interstitial H near the interface of amorphous Al2O3 on SnO(001), depth 0.0 Å in SnO from interface 1, O-bonded (1) at charge +1, Sn-bonded (1) at charge -1 / TASK (remark: one site in one model; one charge is only metastable; its depth differs with its charge; the same calculation in HSE06 missed its lab check) / thermodynamic charge-state transition energy (+1/-1) from the valence band top of SnO 0.86 eV